DFT results

| formula | space group | functional | states at the Fermi level [per eV per atom] |
|---|---|---|---|
| La2Mg4PdAg | Amm2, No. 38 | r2SCAN | 0.50 |